Calculated properties

| Compound | Space group | Theory | Elastic tensor component C44 [GPa] | Elastic tensor component C55 [GPa] | Elastic tensor component C66 [GPa] |
|---|---|---|---|---|---|
| Ba2Au3Ge | Pmm2 | r²SCAN | 17.0 | 19.8 | 17.4 |